Calculated properties

| Compound | Space group | Theory | Result |
|---|---|---|---|
| Nb<sub>2</sub>VPd | P4/mmm | DFT (r2SCAN) | PDOS(E<sub>F</sub>) of niobium 4d orbitals per eV per atom of Nb 1.08; PDOS(E<sub>F</sub>) of vanadium 3d orbitals per eV per atom of V 1.09; PDOS(E<sub>F</sub>) of palladium 4d orbitals per eV per atom of Pd 0.38 |
| Sc4PtGe3 | Pmm2 | DFT (r2SCAN) | PDOS(E<sub>F</sub>) of scandium 3d orbitals per eV per atom of Sc 0.77; PDOS(E<sub>F</sub>) of platinum 5d orbitals per eV per atom of Pt 0.17; PDOS(E<sub>F</sub>) of germanium 4s orbitals per eV per atom of Ge 0.008; PDOS(E<sub>F</sub>) of germanium 4p orbitals per eV per atom of Ge 0.35 |